Calculated properties

- VNi$_{6}$Pt$_{5}$ (Immm, no. 71): r²SCAN ρλ product along the least favorable axis 10.9 ×10⁻¹⁶ Ω m², transport spin polarisation 4 %
- PdAuSb (I4mm, no. 107): r²SCAN ρλ product along the least favorable axis 12.6 ×10⁻¹⁶ Ω m²
- Mn2Rh9Zn (P4/mmm): r²SCAN ρλ product along the least favorable axis 10.3 ×10⁻¹⁶ Ω m²
- Nb$_{3}$Mo$_{2}$Rh (P4/mmm, no. 123): r²SCAN ρλ product along the least favorable axis 18.5 ×10⁻¹⁶ Ω m²
- WN (Cm): r²SCAN ρλ product along the least favorable axis 74.9 ×10⁻¹⁶ Ω m²
- Np$_{2}$Sb (P6$_{3}$/mmc, no. 194): r²SCAN ρλ product along the least favorable axis 29.5 ×10⁻¹⁶ Ω m²
- Y$_{2}$IrAgC (P4/mmm, no. 123): r²SCAN ρλ product along the least favorable axis 22.3 ×10⁻¹⁶ Ω m²
- Y$_{3}$Pt$_{4}$Sn$_{4}$ (Immm, no. 71): r²SCAN ρλ product along the least favorable axis 50.3 ×10⁻¹⁶ Ω m²
- Ag$_{2}$FeF$_{6}$ (P4$_{2}$/mnm, no. 136): r2SCAN+U ρλ product along the least favorable axis 237 ×10⁻¹⁶ Ω m², transport spin polarisation 100 %
- CaLa2Bi3 (Immm): r2SCAN+rVV10 ρλ product along the least favorable axis 35.1 ×10⁻¹⁶ Ω m²
- Y3Pt2AuZn3 (P-62m): r²SCAN ρλ product along the least favorable axis 21.3 ×10⁻¹⁶ Ω m²
- BaCu9Sn4 (I4/mcm): r²SCAN ρλ product along the least favorable axis 51.5 ×10⁻¹⁶ Ω m²